Q: What does SCAN+rVV10 give for Bi substituting for Ti in LN-type zinc metatitanate (1/8 substitution)?
A: The M_tot per cell is 1 Bohr magnetons and the largest atomic spin magnetic moment is 0.199 Bohr magnetons.

Task: estimate the DFT-r2SCAN result for Be substituting for Si (site 1 of 2) in β-iron disilicide (dopant: Be, 6.25%).
Answer: M_tot per cell 2 Bohr magnetons and largest atomic spin magnetic moment 1.267 Bohr magnetons

Q: What does DFT-r2SCAN give for a neutral Hf-site vacancy in Al₃CoHf₂ [P6₃/mmc] (36 atoms per supercell) (remark: doubtful)?
A: The M_tot per cell is 8.187 Bohr magnetons.

Task: estimate the HLE17 result for a neutral As-site vacancy (site 2 of 3) in Ga₇InP₂As₆ [Cmm2] (32 atoms per supercell) (remark: doubtful).
Answer: M_tot per cell 0.372 Bohr magnetons and largest atomic spin magnetic moment 0.056 Bohr magnetons

Q: What does DFT (LDA) give for a neutral As-site vacancy (site 3 of 3) in Al₄PAs₃ [Pm] (32 atoms per supercell) (remark: doubtful: the moment doesn't fit the electron count, so bands are partly filled on this k-mesh)?
A: The M_tot per cell is 0.815 Bohr magnetons and the largest atomic spin magnetic moment is 0.055 Bohr magnetons.

Task: estimate the HLE16 result for Cd substituting for Ga in Al₃Ga₂N₅ [Imm2] (1/10 substitution).
Answer: M_tot per cell 1 Bohr magnetons and largest atomic spin magnetic moment 0.319 Bohr magnetons

Q: What does DFT-PBEsol give for Li substituting for Mo in 2H-MoTe2 [P63/mmc] (1 in 8) (remark: doubtful: the moment doesn't fit the electron count, so bands are partly filled on this k-mesh)?
A: The M_tot per cell is 1.89 Bohr magnetons and the largest atomic spin magnetic moment is 0.617 Bohr magnetons.

Q: What does DFT-r2SCAN give for Bi substituting for Li (site 2 of 2) in hexagonal dilithium peroxide [P6₃/mmc] (1/16 substitution) (remark: doubtful: the moment doesn't fit the electron count, so bands are partly filled on this k-mesh)?
A: The M_tot per cell is 0.713 Bohr magnetons and the largest atomic spin magnetic moment is 0.407 Bohr magnetons.

Q: What does DFT-PBEsol give for a neutral V vacancy in Ta3VN4 [P-6m2] (32-atom cell) (remark: doubtful: the moment doesn't fit the electron count, so bands are partly filled on this k-mesh)?
A: The M_tot per cell is 1.25 Bohr magnetons and the largest atomic spin magnetic moment is 0.345 Bohr magnetons.

Task: estimate the DFT-PBEsol result for a neutral Cd-on-Te antisite defect (site 3 of 3) in HgCdSTe [P3m1] (36 atoms per supercell).
Answer: M_tot per cell 0.091 Bohr magnetons and largest atomic spin magnetic moment 0.014 Bohr magnetons

Q: What does DFT-PBEsol give for a neutral K vacancy (site 1 of 2) in K3CoN6O12 [Fm-3] (44-atom cell)?
A: The M_tot per cell is 1 Bohr magnetons and the largest atomic spin magnetic moment is 0.042 Bohr magnetons.

Task: estimate the r2SCAN+rVV10 result for neutral Li at an interstitial site in CsFeCl₄ (caesium tetrachloroferrate(III)) [Pnma] (24 atoms per supercell).
Answer: M_tot per cell 19 Bohr magnetons and largest atomic spin magnetic moment 3.883 Bohr magnetons

Q: What does BEEF-vdW give for Fe substituting for Cr in Ag₂Pd₉Cr [P4/mmm] (1/4 substitution) (remark: not the ground state; doubtful)?
A: The M_tot per cell is 13.74 Bohr magnetons.

Task: estimate the r2SCAN+D3(BJ)-ATM result for Si substituting for N (site 2 of 5) in InSc₇N₈ [Pmmm] (1/16 substitution) (remark: doubtful).
Answer: M_tot per cell 0.375 Bohr magnetons and largest atomic spin magnetic moment 0.110 Bohr magnetons

Q: What does r2SCAN+rVV10 give for Mg substituting for Si in CuSiO₃ (copper(II) metasilicate) [Pmma] (dopant: Mg, 25%) (remark: not the ground state)?
A: The M_tot per cell is 2.006 Bohr magnetons and the largest atomic spin magnetic moment is 0.383 Bohr magnetons.

Q: What does DFT-PBEsol give for Co substituting for Bi in tetragonal zircon bismuth orthovanadate (1/8 substitution)?
A: The M_tot per cell is 4 Bohr magnetons and the largest atomic spin magnetic moment is 2.824 Bohr magnetons.

Q: What does optB86b-vdW give for a neutral K-site vacancy in TaLa₂KO₆ [C2/m] (40 atoms per supercell)?
A: The M_tot per cell is 0.997 Bohr magnetons and the largest atomic spin magnetic moment is 0.096 Bohr magnetons.

Task: estimate the r2SCAN+rVV10 result for Co substituting for Hg in orthorhombic mercury oxide (1/16 substitution).
Answer: M_tot per cell 3 Bohr magnetons and largest atomic spin magnetic moment 2.474 Bohr magnetons

Task: estimate the SCAN+rVV10 result for Pb substituting for In in GdInO3 [P63cm] (1 in 6).
Answer: M_tot per cell 41 Bohr magnetons and largest atomic spin magnetic moment 6.833 Bohr magnetons

Task: estimate the r2SCAN+D3(BJ) result for a neutral Os interstitial in Sr2OsH6 [Fm-3m] (72-atom cell).
Answer: M_tot per cell 2 Bohr magnetons and largest atomic spin magnetic moment 0.734 Bohr magnetons

Task: estimate the DFT-r2SCAN result for a neutral Rb-site vacancy in RbBrCl₂ [P6₃/mmc] (32 atoms per supercell).
Answer: M_tot per cell 1 Bohr magnetons and largest atomic spin magnetic moment 0.055 Bohr magnetons

Task: estimate the vdW-DF-cx result for a neutral P-site vacancy in B₃N₂P [C222] (72 atoms per supercell).
Answer: M_tot per cell 0.999 Bohr magnetons and largest atomic spin magnetic moment 0.140 Bohr magnetons

Task: estimate the DFT-PBEsol result for Al substituting for Cu in chalcopyrite CuBSe₂ (1/10 substitution) (remark: doubtful: the moment doesn't fit the electron count, so bands are partly filled on this k-mesh).
Answer: M_tot per cell 0.512 Bohr magnetons and largest atomic spin magnetic moment 0.068 Bohr magnetons

Q: What does AM05 give for Ag substituting for Mg (site 2 of 2) in WZnMg₂O₆ [R3] (1/8 substitution)?
A: The M_tot per cell is 0.999 Bohr magnetons and the largest atomic spin magnetic moment is 0.390 Bohr magnetons.

Q: What does AM05 give for a neutral La-site vacancy in VZnLa₂O₆ [R3̄] (30 atoms per supercell)?
A: The M_tot per cell is 0.000 Bohr magnetons and the largest atomic spin magnetic moment is 0.000 Bohr magnetons.

Task: estimate the SOGGA11 result for Mn substituting for Ni in NiMgO₂ [Pmmm] (1/8 substitution).
Answer: M_tot per cell 3 Bohr magnetons and largest atomic spin magnetic moment 4.063 Bohr magnetons

Q: What does DFT (LDA) give for Fe substituting for Zn (site 3 of 6) in Zn₈SSe₇ [P1] (1/24 substitution)?
A: The M_tot per cell is 3.999 Bohr magnetons and the largest atomic spin magnetic moment is 3.092 Bohr magnetons.

Q: What does r2SCAN+rVV10 give for Sb substituting for Po in PoO₂ (polonium(IV) oxide) [Fm3̄m] (1/16 substitution)?
A: The M_tot per cell is 1 Bohr magnetons and the largest atomic spin magnetic moment is 0.244 Bohr magnetons.

Task: estimate the rMS-RPBEl result for Br substituting for O (site 3 of 5) in y-YDS (1/28 substitution).
Answer: M_tot per cell 1 Bohr magnetons and largest atomic spin magnetic moment 0.144 Bohr magnetons

Q: What does LDA+U give for Ni substituting for Zn (site 4 of 4) in Zn₄Cd₃O₇ [Cm] (1/8 substitution)?
A: The M_tot per cell is 2.056 Bohr magnetons and the largest atomic spin magnetic moment is 1.707 Bohr magnetons.

Q: What does DFT-PBEsol give for Co substituting for Si in sinoite (disilicon dinitride oxide) (1/16 substitution)?
A: The M_tot per cell is 5 Bohr magnetons and the largest atomic spin magnetic moment is 2.795 Bohr magnetons.

Q: What does DFT (LDA) give for a neutral Mo-site vacancy in MoMg₃O₆ [R3] (70 atoms per supercell)?
A: The M_tot per cell is 6 Bohr magnetons and the largest atomic spin magnetic moment is 0.871 Bohr magnetons.